Task: estimate the SevenNet-0 (machine-learned potential) result for BMg₂ in P3̄m1, trigonal.
Answer: elastic constant C44 10.82 GPa, Poisson's ratio (Hill average) 0.361, longitudinal speed of sound in a polycrystal 7.540 km/s, transverse speed of sound in a polycrystal 3.512 km/s and elastic Debye temperature 464.1 K

Q: What does GAM give for MgTi in P4/nmm, tetragonal?
A: The volume is 19.3 Å³ per atom.